Computed values

| Formula | Symmetry | Functional | Nearest-neighbour Rh–Br distance [Å] | Nearest-neighbour Ag–Br distance [Å] |
|---|---|---|---|---|
| monoclinic RhAg5Br12 | C2/m | r²SCAN+rVV10 | 2.49 | 2.58 |